zinc monoxide (ZnO), F_O-V_Zn associate, charge 0, spin 1/2, about C1 symmetry, nucleus: F with 3 Zn at 2.04 to 2.06 Å, part of the defect, 3.65 Å from the atom with the most spin by r2SCAN on HSE06 geometries => net spin on the atom (in its Voronoi cell) 0.000 electrons
InCl3 adsorbate on the (101) surface of α-cristobalite SiO2 with a single silanol coverage of 4.9 per nm², 0.61 intact molecules per nm² by rev-vdW-DF2//r2SCAN+rVV10 (remark: the same calculation in r2SCAN+rVV10 missed its lab check; counts from the monomer, though the vapour can be largely dimers) => adsorption energy (negative if bound) -1.12 eV
gaseous CoH(CO)⁻, doublet, anion of: carbonylhydridocobalt by ωB97X-D3(BJ) => Hirshfeld charge on the Co atom -0.30 e, Hirshfeld charge on the H atom -0.28 e, Hirshfeld charge on the carbonyl ligand -0.42 e, Hirshfeld spin population on the Co atom 1.43, Hirshfeld spin population on the H atom 0.00, Hirshfeld spin population on the carbonyl ligand -0.43
amorphous WO3 with 4.1 OH/nm² (model of the native oxide on W), bis(cyclopentadienyl)ruthenium adsorbed, 1.46 nm² supercell by transition-state theory on HSE06-D3(BJ)//r2SCAN+rVV10 (remark: not checked against measurements; one patch of a glass that a learned potential made) => Arrhenius activation energy of molecular desorption (250 °C) 0.77 eV, log10 of the rate constant of molecular desorption in s⁻¹ (150 °C) 7.7, log10 of the rate constant of molecular desorption in s⁻¹ (250 °C) 9.5, log10 of the rate constant of molecular desorption in s⁻¹ (350 °C) 10.6, log10 of the rate constant of molecular desorption in s⁻¹ (450 °C) 11.5
elementary step MoO2Br2* → MoOBr2* + O* on Si-covered Mo(110) with 10.7 preadsorbed Si atoms per nm², surface cell area 1.12 nm² by harmonic transition-state theory on rev-vdW-DF2 (remark: this method missed its lab check on clean surfaces' barriers; the barrier may be far too high, as the path may not begin at the reactant's lowest pose; only an estimate, as no saddle converged; may be too fast, as any rise to the separated fragments isn't counted) => log10 of the reaction probability per collision from the gas (300 °C) 0.0
splitting of CHOH* into CH* + OH* on the mixed aluminum/iridium-terminated IrAl(110) surface by harmonic transition-state theory on rev-vdW-DF2 (remark: this method missed its lab check on barriers) => log10 of the forward rate constant in s⁻¹ (200 °C) 8.4, log10 of the forward rate constant in s⁻¹ (300 °C) 9.2, log10 of the forward rate constant in s⁻¹ (400 °C) 9.7, log10 of the backward rate constant in s⁻¹ (300 °C, per site at unit coverages) 6.6
InGaZnO4 (R3m) with Nb on 11.1% of the In sites (1.4×10²¹ cm⁻³), crystal with Ga and Zn in separate layers, periodic array of neutral dopants, at the undoped r2SCAN lattice, site symmetry m, no spin-orbit coupling by HSE06 on r2SCAN geometries (remark: not checked against measurements; another form is close in energy, and other methods may prefer it) => magnetic moment per dopant 1 μB, magnetic moment on Nb 0.79 μB, magnetic moment on Nb's neighbors -0.01 μB
reaction AlBr3(C2H4)(g) + e⁻ → AlBr3⁻(g) + C2H4(g) by B2GP-PLYP-D3(BJ)//ωB97X-D3(BJ) (remark: not checked against measurements) => thermochemical threshold energy at 0 K -0.99 eV
cubic indium monoarsenide (InAs) (F-43m), interstitial Cu at the intrinsic stacking fault on (111), charge state +1 by r2SCAN (VASP) (remark: not checked against measurements; uncertain by about 0.005 eV from the potential step across the fault) => segregation energy (on the lowest site in the fault, negative if bound, from the side of the polar fault on which the guest's energy is lower) -0.021 eV
cubic copper (Cu) (Fm-3m), Ir diffusion via vacancies, occupying the Cu lattice site, associated with a missing Cu atom by DFT-r2SCAN => Bader charge of Ir (at the transition state) -0.52 e, magnetic moment of Ir (at the transition state) 0.0 μB, relaxation volume (at the transition state) 0.4 Å³, shortest Ir-Cu distance (at the transition state) 2.41 Å
orthorhombic Al2Ti (Cmmm), axes a < c < b by r2SCAN + Boltzmann transport with electron-phonon scattering (remark: this method missed its lab check) => phonon-limited resistivity at 295 K (along a) 11.9 μΩ cm, phonon-limited resistivity at 295 K (along b) 16.7 μΩ cm, phonon-limited resistivity at 295 K (along c) 22.0 μΩ cm, phonon-limited resistivity at 295 K (from the conductivity's mean over directions) 15.9 μΩ cm, electron mean free path at 295 K, as ρλ over the phonon-limited resistivity 11.7 nm
amorphous 3:1:2 indium-gallium-zinc oxide, O atom (bonded to 3 In and 1 Zn; 3.05 Å from the defect) at an O vacancy (charge 0; the missing O was bonded to 2 In and 1 Ga; nearest metals In at 1.7 Å, In at 2.3 Å, Ga at 2.4 Å, Ga at 3.1 Å and Zn at 3.5 Å) by LAK on r2SCAN geometries (remark: such values missed their lab check; a learned potential made the glass; it may ionize in a larger cell) => quadrupole coupling C_Q of ¹⁷O -2.40 MHz
non-crystalline InGaZnO4 formed by cooling at 270 kelvin per picosecond, mean spectrum of 8 random O atoms, defect-free, melt-quenched sample 1, broadened by 1 eV, energy scale aligned to the experimental peak of ZnO by r2SCAN with a full core hole (remark: not checked against measurements; a learned potential made the glass) => peak cross-section of the O K-edge absorption (the only peak) 0.93 Mb
bare Co(0001) substrate, ordered monolayer of the thiol C2H6S (R-SH → RS* + ½ H2, R = ethyl) by optB88-vdW on rev-vdW-DF2 geometries (remark: this kind of calculation missed its lab check) => packing density with the lowest energy per molecule (out of 3.81, 4.76 and 5.44) 4.76 molecules/nm²
an adlayer of atomic C on Si-terminated C54-TiSi2(111), 1.36 nm² cell by optB88-vdW//rev-vdW-DF2 (remark: not checked against measurements) => mean formation energy per adsorbate (0.7 per nm², against CH4(g) and H2(g)) 1.60 eV, mean formation energy per adsorbate (4.4 per nm², against CH4(g) and H2(g)) 1.47 eV
B-Ta2O5 (C2/c), interstitial Au, with the pure elements as reservoirs by rev-vdW-DF2 with HSE06 band edges (remark: a lower state may be missing; not checked against measurements) => formation energy with Fermi level in mid gap 2.92 eV, most stable charge with Fermi level in mid gap 1 e
atomic N on NH-precovered Rh(111) (7.9 NH/nm²), surface cell area 1.01 nm² by rev-vdW-DF2 => shortest bond from adsorbate N to surface Rh 1.88 Å
Pb_i in amorphous Al2O3, charge +1, Fermi level at the gap centre, ⟨lowest-energy site⟩ averaged over the simulation cells by PBEsol on r2SCAN geometries (remark: not checked against measurements; a learned potential made the glass; the glass settled further in some cells) => solution energy (against bulk Pb) 2.61 eV, solution energy (against a free Pb atom) -0.74 eV
isolated neutral C–La diatomic system, minimum-energy electronic state among those found by scalar-relativistic r2SCAN => highest occupied orbital energy (0.15 Å apart) -1.77 eV, highest occupied orbital energy (0.2 Å apart) -1.95 eV, highest occupied orbital energy (0.25 Å apart) -1.57 eV, highest occupied orbital energy (0.3 Å apart) -3.26 eV, highest occupied orbital energy (0.35 Å apart) -1.26 eV, highest occupied orbital energy (0.4 Å apart) -2.69 eV
rhombohedral perovskite lanthanum aluminum oxide, point defect H_O, atoms exchanged with reservoirs of the pure elements by DFT-HSE06 (remark: not checked against measurements) => formation energy with Fermi level in mid gap 3.81 eV, most stable charge with Fermi level in mid gap 1 e, formation energy with Fermi level at valence band top (charge +1) 1.10 eV
gas-phase reaction Al(CH3)3 + cyclo[OSiH2OSiH2OSiH2OSiH2] → Al(OSiH2OSiH2OSiH2OSiH2CH3)(CH3)2, second reactant: a molecular model of a siloxane ring of four Si; surface modeled: silica by PW6B95-D3(BJ)//ωB97X-D3(BJ) (remark: not checked against measurements) => activation enthalpy at 298 K (from separated reactants, singlet path) 12.2 kJ/mol
surface step CH3C(C)CH* + O* → CH2C(C)CH* + OH* on the (10-15) face of ruthenium by harmonic transition-state theory on RPBE//rev-vdW-DF2 => log10 of the forward rate constant in s⁻¹ (200 °C, per site at unit coverages) -3.4, log10 of the forward rate constant in s⁻¹ (300 °C, per site at unit coverages) -0.7, log10 of the forward rate constant in s⁻¹ (400 °C, per site at unit coverages) 1.2, log10 of the backward rate constant in s⁻¹ (300 °C, per site at unit coverages) 5.8
bixbyite indium sesquioxide (Ia-3), Hf_In-O_i associate, charge +1, on the In site with 6 O at 2.13 to 2.23 Å, atom: O with 1 O at 1.48 Å, 1 Hf at 2.08 Å and 1 In at 2.13 Å, part of the defect by PBEsol ΔSCF on r2SCAN geometries (remark: such values missed their lab check) => core-level O 1s binding-energy shift (relative to the perfect crystal) 2.45 eV
Hf0.5Zr0.5O2:Al (6.25 cat%) in the monoclinic P21/c phase with compensating V_O on 1.56% of sites, εxx = εyy = +3% referred to the polar phase's (111) plane, this phase's own lowest-energy orientation, one SQS realization, Hf15Zr15Al2O63 by DFT-r2SCAN (remark: not checked against measurements) => shortest edge of the pseudocubic cell 4.997 Å, middle edge of the pseudocubic cell 5.161 Å, longest edge of the pseudocubic cell 5.301 Å